First-principles data

At the revPBE level, HfZrO4 in P21/c (remark: doubtful: it includes the strain energy of another functional's geometry) shows an E − E(Pc) of -12.02 meV/atom.

At the SevenNet-0 (machine-learned potential) level, fergusonite lutetium tantalate in C2/c shows an E − E(Pc) of -16.56 meV/atom.